Simulation summary

Formula & Symmetry & System & Method & Re nearest-neighbour distance in bulk [angstrom] & q_Löwdin(Re), bulk [e] \\
\hline
aluminium & Fm-3m, No. 225 & Re on Al's site at the 1/2⟨110⟩ 60° dislocation, b = 1/2⟨110⟩, ξ ∥ ⟨110⟩, (111) glide plane, defect repeated periodically every 8.5 Å along the line & DFT (PBEsol) & 2.75 & 0.10 \\